Within TASK, an O vacancy near the interface of amorphous HfO2 on amorphous In3GaZn2O8 (0.5 Å into the amorphous In3GaZn2O8 from interface 1) (remark: one site in one model; a metastable level in HSE06; the glass itself may hold the carrier; the same calculation in HSE06 missed its lab check) is found to have a (+1/0) charge transition level above the VBM of amorphous In3GaZn2O8 of 0.29 eV.
an O vacancy with added S near the interface of amorphous Al2O3 on amorphous In3GaZn2O8 (0.4 Å into the amorphous Al2O3 from interface 1) was studied in HISS (remark: one site in one model; a metastable level in HSE06; the same calculation in HSE06 missed its lab check), where its (+3/+2) charge transition level above the VBM of amorphous In3GaZn2O8 equals 1.48 eV, its (+2/+1) charge transition level above the VBM of amorphous In3GaZn2O8 equals 2.62 eV and its (+1/0) charge transition level above the VBM of amorphous In3GaZn2O8 equals 1.86 eV.